First-principles data

We ran r²SCAN molecular dynamics on the recoil ejection of HfCl4 from the surface of initially bare amorphous HfO2, then modified (O replaced by 2 Cl: 2.5 per nm²) (kick along the outward normal to the group HfCl4 as a whole with ligands that it shared with its neighbours, which has 2 Hf-O and 4 Cl-Hf bonds to the surface and whose Hf lies 2.38 Å below the highest atom, 1.19 nm² cell at 0 K, one trajectory after a recoil of 12.88 eV) (remark: may be off, as the trajectory didn't conserve energy well; a learned potential made the glass) and found that its force pulling the HfCl$_{4}$ fragment back toward the surface at 20.04 fs is 7.10 eV/Å, its force pulling the HfCl$_{4}$ fragment back toward the surface at 41.04 fs is 7.07 eV/Å, its force pulling the HfCl$_{4}$ fragment back toward the surface at 71.04 fs is 3.95 eV/Å, its force pulling the HfCl$_{4}$ fragment back toward the surface at 107.04 fs is 2.66 eV/Å, its force pulling the HfCl$_{4}$ fragment back toward the surface at 155.04 fs is 1.44 eV/Å and its force pulling the HfCl$_{4}$ fragment back toward the surface at 215.04 fs is 0.49 eV/Å.
We ran GGA-PBEsol on a lone Ag ad-atom on Nb(100) (remark: the same calculation in r2SCAN+rVV10 missed its lab check on metal adatoms) and found that its atomic adsorption energy with respect to the isolated atom (negative means binding) is -3.232 eV.
When a Ga vacancy near the interface of Si3N4 on the polar faces of Al0.25Ga0.75N (0.7 Å into the Al0.25Ga0.75N from interface 1, the metal face, (0001), of Al0.25Ga0.75N against Si3N4, at a site bonded to 4 N) is calculated with HSE (remark: one site in one model; this method missed its lab check), the isotropic N-14 hyperfine coupling constant of the atom with the largest spin density, charge state 0 is 12.9 MHz.
When gaseous Rh(allyl)2 (name: bis(allyl)rhodium) is calculated with G0W0@ωB97X-D3(BJ)//ωB97X-D3(BJ) (remark: not checked against measurements), the ionization energy of occupied level 19, counted from the highest, degenerate levels grouped is 25.0 eV.
When EtOH adsorbed on AlN(0001), with three F for every four top Al atoms (coverage 1.00 per nm², intact) is calculated with HSE06-D3//r²SCAN+rVV10 (remark: not checked against measurements; the slab has an unscreened polarization field; a bond of the surface opens), the E$_{ads}$ (negative for stable adsorption) is -2.59 eV.
When Re diffusion along the (10-11)[1-210] symmetric tilt grain boundary in hcp Ru is calculated with RPBE (remark: the same calculation in r2SCAN missed its lab check), the segregation energy from the energetically most favorable site in bulk ruthenium (negative if exothermic) is -0.06 eV.
We ran RPBE on rescaled r²SCAN geometries on B trapped at a vacancy of Mo in MoP (P-6m2) (B next to 3 P and 3 Mo, including the vacancy's formation, B taken from B2H6 with release of H2, removed Mo referred to the pure element) (remark: not checked against measurements) and found that its heat of solution without zero-point correction is 3.83 eV and its E$_{sol}$ incl. r2SCAN ZPE is 3.50 eV.
When Si–Si bond cleavage in the silicon cluster model Si(SiH$_{3}$)$_{2}$F-SiH$_{3}$ by HF$_{2}$⁻ in the presence of NH$_{4}$⁺ in aqueous solution (3 further explicit waters, etchant at 1 mol/L, its parts already together, associative path) is calculated with r²SCAN-D4/SMD//B3LYP-D4 (remark: this method missed its lab check), the ΔG of the reactant complex vs. separated reactants (25 °C) is 13.6 kJ mol⁻¹, the G(adduct intermediate) − G(separated reactants) at 25 °C is 18.4 kJ mol⁻¹, the Gibbs free energy change from the separate reactants to transition state 2 (Si–Si bond rupture with 2 H transfers) at 25 °C is 82.2 kJ mol⁻¹ and the G(product complex) − G(separated reactants) at 25 °C is -78.2 kJ mol⁻¹.